Calculated properties

With r2SCAN+rVV10, we obtain for Zr(MeCp)2Me(OMe) adsorbed on α-cristobalite SiO2(101) with 4.9 single silanols per nm² (coverage 0.61 × 10¹⁴ cm⁻², molecular state) a sum of the net atomic Bader charges over the adsorbate of 0.08 e and a change in vacuum level on adsorption of -0.50 eV.
With rev-vdW-DF2, we obtain for the CH3CH2CH2C adsorbate on Mo(110) a Bader net charge Q_ads of -0.90 e, a change in work function due to adsorption of one adsorbate per 1.12 nm² of -0.48 eV and a harmonic ν_max of the adsorbate of 3012 1/cm.
With rev-vdW-DF2, we obtain for CCCHCC on the Al/Ni-terminated (110) surface of NiAl a Bader net charge Q_ads of -2.34 e, a change in work function due to adsorption of one adsorbate per 0.94 nm² of -0.31 eV and a harmonic ν_max of the adsorbate of 3028 1/cm.
Calculations on B2H6 on fluorinated β-Ga2O3(010) (2.9 terminal F and 8.7 bridging F per nm²) (coverage 0.73 × 10¹⁴ cm⁻², molecular state) with r2SCAN+rVV10 (remark: the surface is metastable, as it has a lower form) yield a sum of the net atomic Bader charges over the adsorbate of 0.13 e and a change in vacuum level on adsorption of -0.41 eV.
Calculations on adsorbed cyclo-C(C)CHCHCHCH on the (211) surface of iridium with rev-vdW-DF2 yield a Bader net charge Q_ads of -0.39 e, a change in work function due to adsorption of one adsorbate per 1.09 nm² of -0.86 eV and a harmonic ν_max of the adsorbate of 3121 1/cm.
With rev-vdW-DF2, we obtain for CH adsorbate on TaSi2(10-12), Si-terminated a Bader net charge Q_ads of -1.72 e, a change in work function due to adsorption of one adsorbate per 1.53 nm² of -0.08 eV and a harmonic ν_max of the adsorbate of 3037 1/cm.
With r2SCAN+rVV10, we obtain for Hf(NMe2)4 adsorbed on amorphous HfO2 with 6.7 OH per nm² (coverage 0.84 × 10¹⁴ cm⁻², molecular state) (remark: one small patch, and a learned potential made the glass; at best metastable, as a reacted form is lower in r2SCAN+rVV10; a bond of the surface opens) a sum of the net atomic Bader charges over the adsorbate of 0.07 e and a change in vacuum level on adsorption of -0.16 eV.
Calculations on NF3 adsorbed on amorphous InGaZnO4 with 6.9 OH per nm² (coverage 0.86 per nm², intact) with r2SCAN+rVV10 (remark: one small patch, and a learned potential made the glass; the surface is metastable, as it has a lower form; at best metastable, as a reacted form is lower in r2SCAN+rVV10) yield a sum of the net atomic Bader charges over the adsorbate of -0.02 e and a change in vacuum level on adsorption of -0.04 eV.
With rev-vdW-DF2, we obtain for Ru(C2H5)Cl(CO)3 adsorbed on Al-terminated RuAl(100) (remark: some starts fell apart, so it may be short-lived) a Bader net charge Q_ads of -2.13 e, a change in work function due to adsorption of one adsorbate per 1.61 nm² of 0.91 eV and a harmonic ν_max of the adsorbate of 3032 1/cm.
With rev-vdW-DF2, we obtain for CCCC adsorbate on NbSi2(10-12), Si-terminated a Bader net charge Q_ads of -4.37 e, a change in work function due to adsorption of one adsorbate per 1.53 nm² of -0.01 eV and a harmonic ν_max of the adsorbate of 1166 1/cm.
With r2SCAN+rVV10, we obtain for Hf(NEtMe)4 adsorbed on Si(100)-(2×1), with one NH2 and one H on each dimer, and every NH2 on the same side of the row (coverage 0.42 × 10¹⁴ cm⁻², molecular state) a sum of the net atomic Bader charges over the adsorbate of -0.01 e and a change in vacuum level on adsorption of 0.12 eV.
Calculations on TiCp adsorbed on Si-terminated C49-TiSi2(021) (axes a < c < b) with rev-vdW-DF2 yield a Bader net charge Q_ads of 0.80 e, a change in work function due to adsorption of one adsorbate per 1.36 nm² of -0.40 eV and a harmonic ν_max of the adsorbate of 3155 1/cm.
Calculations on NEt3 adsorbed on bare Ru(0001) (coverage 0.99 × 10¹⁴ cm⁻², molecular state) with r2SCAN+rVV10 yield a sum of the net atomic Bader charges over the adsorbate of 0.06 e and a work function change upon adsorption of -1.67 eV.
With r2SCAN+rVV10, we obtain for SiPh(OMe)3 adsorbed on β-Si3N4(0001) with 6.0 NH2 and 6.0 NH per nm² (coverage 0.67 × 10¹⁴ cm⁻², molecular state) a sum of the net atomic Bader charges over the adsorbate of -0.01 e and a change in vacuum level on adsorption of -0.18 eV.
With r2SCAN+rVV10, we obtain for PH3 on an initially clean (110) surface of In0.5Ga0.5As (coverage 0.69 × 10¹⁴ cm⁻², molecular state) (remark: the alloy is an ordered stand-in) a sum of the net atomic Bader charges over the adsorbate of 0.13 e and a change in vacuum level on adsorption of -0.48 eV.
With r2SCAN+rVV10, we obtain for SO2 adsorbed on the clean Co(0001) surface (coverage 1.19 × 10¹⁴ cm⁻², molecular state) a sum of the net atomic Bader charges over the adsorbate of -0.93 e, a work function change upon adsorption of -0.07 eV and an absolute value of the Hirshfeld magnetic moment on the adsorbate of 0.08 Bohr magnetons.
With r2SCAN+rVV10, we obtain for EtCOOH adsorbed on amorphous Si2N2O with 1.7 NH2, 3.4 OH and 3.4 NH per nm² (coverage 0.85 per nm², intact) (remark: one small patch, and a learned potential made the glass; the surface is metastable, as it has a lower form) a sum of the net atomic Bader charges over the adsorbate of -0.06 e and a change in vacuum level on adsorption of -0.06 eV.
Calculations on OH on an initially clean (10-10) surface of AlN (coverage 1.08 × 10¹⁴ cm⁻², molecular state) with r2SCAN+rVV10 yield a sum of the net atomic Bader charges over the adsorbate of -0.86 e, a change in vacuum level on adsorption of 0.45 eV and an absolute value of the Hirshfeld magnetic moment on the adsorbate of 0.01 Bohr magnetons.
With r2SCAN+rVV10, we obtain for N2 on an initially clean (10-10) surface of GaN (coverage 1.01 × 10¹⁴ cm⁻², molecular state) a sum of the net atomic Bader charges over the adsorbate of 0.00 e and a change in vacuum level on adsorption of -0.28 eV.
With rev-vdW-DF2, we obtain for SiN adsorbed on Si-terminated Mo3Si(110) a Bader net charge Q_ads of -1.26 e, a change in work function due to adsorption of one adsorbate per 1.35 nm² of 0.03 eV and a harmonic ν_max of the adsorbate of 850 1/cm.
With rev-vdW-DF2, we obtain for atomic P adsorbed on Ru/Si-terminated CsCl-type RuSi(110) a Bader net charge Q_ads of -0.50 e, a change in work function due to adsorption of one adsorbate per 0.97 nm² of 0.03 eV and a harmonic ν_max of the adsorbate of 331 1/cm.
Calculations on Mo(CO)6 adsorbed on bare bixbyite In2O3(111) (coverage 0.56 per nm², intact) with r2SCAN+rVV10 (remark: the gap nearly closes, so it's sensitive to the cell and method; a bond of the surface opens) yield a sum of the net atomic Bader charges over the adsorbate of -0.09 e and a change in vacuum level on adsorption of 0.64 eV.
Calculations on CF3COOH on O-terminated TiN(111), with a full O layer occupying the next N layer's sites (coverage 1.08 × 10¹⁴ cm⁻², molecular state) with r2SCAN+rVV10 (remark: an idealized termination; at best metastable, as a reacted form is lower in r2SCAN+rVV10) yield a sum of the net atomic Bader charges over the adsorbate of -0.01 e and a work function change upon adsorption of 0.22 eV.
Calculations on atomic H adsorbed on bare Cu(111) (coverage 1.14 per nm²) with r2SCAN+rVV10 yield a sum of the net atomic Bader charges over the adsorbate of -0.30 e, a work function change upon adsorption of -0.02 eV and an absolute value of the Hirshfeld magnetic moment on the adsorbate of 0.00 Bohr magnetons.